Compound & Space group & System & Method & Result \\
\hline
Pt3FeV2 & No. 65 & - & DFT (r2SCAN) & plasma energy 3.49 eV; square root of the mean-square Fermi velocity 3.35 ×10⁵ m/s; ρ·λ 14.7 ×10⁻¹⁶ Ω m²; lowest plasma frequency ωp 2.20 eV; largest principal value of ωp 4.38 eV; ρλ product along the best axis 9.31 ×10⁻¹⁶ Ω m² \\
germanium(II) oxide (GeO) & No. 29 & - & r²SCAN+rVV10 & electron m* (∥ b) 0.73 m0; electron effective mass me* along the a direction 0.95 m0; electron effective mass me* along the c direction 1.4 m0 \\
AuCa3N & No. 62 & - & DFT (r2SCAN) & Re εr at 633 nm wavelength 0.44; ε2 at 633 nm 2.4 \\
Gd4SiCl6 & No. 55 & 155Gd Mössbauer effect & r²SCAN+rVV10 & mean isomer shift δ with respect to a source in SmPd3 0.60 mm/s \\